DFT results

## amorphous HfO₂/amorphous InGaZn₄O₇ heterostructure, model's 2 O atoms bonded to two Hf and one In in the amorphous HfO2 in a stack
PBEsol on HSE06 geometries results
remark: atoms' shifts narrowly missed their lab check; one small model of the interface
average initial-state O 1s core-level shift relative to the mean binding energy inside the amorphous HfO₂: -0.12 eV
min. initial-state O 1s CLS (vs. a-HfO₂ interior average): -0.16 eV
upper end of the range of initial-state O 1s binding-energy shifts from the average line inside the a-HfO₂: -0.08 eV

## amorphous oxide of In and Ga in the atomic ratio 2:1, 13 O atoms (those within 4 Å of the defect) at an O vacancy (charge 0; the missing O was bonded to 2 In and 1 Ga; nearest metals Ga at 1.5 Å, In at 1.9 Å, In at 2.4 Å, In at 3.2 Å and Ga at 3.3 Å)
r²SCAN results
remark: not checked against measurements; a learned potential made the glass
average initial-state O 1s core-level binding energy shift relative to the same atoms in the defect-free structure: 0.03 eV

## amorphous In-Ga-Zn-O (In:Ga:Zn = 2:1:3), 90 O atoms, quenched structure 6, no defects
r²SCAN results
remark: not checked against measurements; a learned potential made the glass
site-averaged O 1s binding energy shift ΔE_B neglecting final-state effects for the 3 atoms with a first coordination shell of 4 Zn, relative to the overall O average: -0.18 eV

## amorphous oxide of In and Zn in the atomic ratio 2:1, 12 O atoms (those within 4 Å of the defect) at an O vacancy (charge 0; the missing O was bonded to 4 In; nearest metals In at 1.7 Å, In at 2.4 Å, In at 2.5 Å, In at 2.8 Å and Zn at 3.7 Å)
r²SCAN results
remark: not checked against measurements; a learned potential made the glass; includes a lasting rearrangement of the glass
average initial-state O 1s core-level binding energy shift relative to the same atoms in the defect-free structure: 0.35 eV